Simulation summary

Within RPBE, Pt at the coincidence interface of Cu(111) with Ru(0001) (one solute atom per 0.72 nm², matched at 13:12 surface cells, rotated by 16.1°, Ru strained by -2.7% and -2.7%) (remark: not checked against measurements; an idealized interface, with no sites tried inside the Ru) is found to have a solute binding energy at the most stable site relative to a substitutional site in bulk Cu, negative if bound of -0.02 eV.
NiPdTe (Pnma) (r2SCAN structure, axes b < c < a) was studied in r2SCAN + Boltzmann transport with a constant mean free path (remark: this method missed its lab check), where its apparent carrier density 1/(e·abs(⟨RH⟩)) at 295 K equals 2.86 ×10²² cm⁻³ and its Hall mobility per nm of mean free path at 295 K equals 1.32 cm²/(V s).
the gas-phase reaction AlMe2(iBu) → AlHMe2 + Me2C=CH2 was studied in PBE0-D3(BJ), where its absolute wavenumber of the transition state's imaginary normal mode equals 611 cm^-1, its transition-state C-H bond length (bond being broken) equals 1.746 Å, its transition-state Al-C bond length (bond being broken) equals 2.119 Å and its internuclear distance of the partially formed Al-H bond in the activated complex equals 1.668 Å.
Within r2SCAN (VASP), aluminum replacing silicon at the intrinsic stacking fault on the (111) plane in Si (Fd-3m) (charge 0, with its carrier, as in a heavily doped crystal) (remark: not checked against measurements) is found to have a ΔE_seg (site adjacent to the fault plane, nearest position, negative = segregation favored) of -0.136 eV.